First-principles data

formula  space group  system  theory  remark  result
MnFe4Co2 intermetallic  No. 42  Ru_Fe (next to 6 Fe and 2 Mn), 25% Ru  DFT-r2SCAN  doubtful: it relaxed to a cell whose proportions differ from the given one's by over 8%  density of states within about 0.4 eV of the Fermi energy 0.748 states/eV per atom; electron spin polarization in an energy window around E_F -13.46 %; net spin magnetisation per cell 15.78 μB; largest single-site spin moment (m_max) 3.319 μB
Pt2Se3Te  C2/m  -  rVV10  -  density of states within about 0.4 eV of the Fermi energy 0.342 states/eV per atom
strontium copper oxide (SrCuO2)  No. 63  Mo_Cu, 1 in 8  BLYP  -  density of states within about 0.4 eV of the Fermi energy 0.224 states/eV per atom; largest single-site spin moment (m_max) 0.001 μB
BaPd3Ga2  P6/mmm  -  DFT-r2SCAN  -  density of states within about 0.4 eV of the Fermi energy 0.307 states/eV per atom
tin selenide (Sn6Se5)  No. 12  -  AM05  -  density of states within about 0.4 eV of the Fermi energy 0.339 states/eV per atom
HfVMo14  Cmmm  neutral Mo vacancy (site 6 of 6), 32-atom cell  AM05  -  density of states within about 0.4 eV of the Fermi energy 0.656 states/eV per atom
CaPdIn intermetallic  No. 157  -  HSEsol  -  density of states within about 0.4 eV of the Fermi energy 0.405 states/eV per atom
TaIrRhZn intermetallic  No. 119  -  HISS  -  density of states within about 0.4 eV of the Fermi energy 0.212 states/eV per atom